Within DFT-PBEsol, Ag1 Li5 O2 S1 (#123) (+1.5% uniaxial strain along [100], other dimensions held) is found to have a harmonic average of the effective mass of holes over crystal directions of 1.116 m_0, an E_strained − E_unstrained of 0.650 meV per atom and a uniaxial stress (tension positive) of 1.470 GPa.

Within WC, Al1 As1 In2 P2 (#156) is found to have a harmonic average of the effective mass of holes over crystal directions of 0.106 m_0.

Ag5 Cl2 P1 S4 (#38) (+3% uniaxial strain along [001]) was studied in PBE+D3, where its harmonic average of the effective mass of holes over crystal directions equals 1.425 m_0.

BaSrTiPbO6 (Pmm2) (+0.8% biaxial strain in the (001) plane) was studied in TPSS (remark: doubtful), where its harmonic average of the effective mass of holes over crystal directions equals 1.191 m_0.

Na2 O3 Ti1 (#15) (+1% uniaxial strain along [001]) was studied in DFT-PBE, where its harmonic average of the effective mass of holes over crystal directions equals 1.469 m_0.

Ba1 Hf2 O6 Sr1 (#123) (+3.6% shear strain between [110] and [001]) was studied in SCAN (remark: doubtful), where its harmonic average of the effective mass of holes over crystal directions equals 1.293 m_0.

monoclinic LiYO2 (P21/c) (+1.2% biaxial strain in the (001) plane) was studied in GLLB-SC (remark: doubtful), where its harmonic average of the effective mass of holes over crystal directions equals 1.679 m_0.

PZO (PbZrO3) (#38) (+1.6% biaxial strain in the (010) plane, other dimensions held) was studied in DFT-PBEsol, where its harmonic average of the effective mass of holes over crystal directions equals 0.623 m_0, its E_strained − E_unstrained equals 5.905 meV per atom and its average in-plane stress (tensile positive) equals 4.349 GPa.

YPb2NbO6 (Amm2) was studied in vdW-DF, where its harmonic average of the effective mass of holes over crystal directions equals 0.725 m_0.

CsPbIF2 (P4/mmm) was studied in AM05, where its harmonic average of the effective mass of holes over crystal directions equals 0.268 m_0, its G_H equals 11.80 GPa, its polycrystalline Young's modulus (Hill) equals 31.32 GPa, its elastic constant C11 equals 67.85 GPa and its elastic constant C12 equals 30.76 GPa.

Within DFT-PBE, scandium tantalate (ScTaO4) (#65) is found to have a harmonic average of the effective mass of holes over crystal directions of 2.280 m_0, a G_H of 93.19 GPa, a polycrystalline Young's modulus (Hill) of 239.8 GPa, a Poisson's ratio (Voigt–Reuss–Hill average) of 0.287 and a longitudinal sound speed in the polycrystalline material of 6.882 km/s.

Within DFT-PBE, Ge2Si (P3m1) is found to have a harmonic average of the effective mass of holes over crystal directions of 0.090 m_0.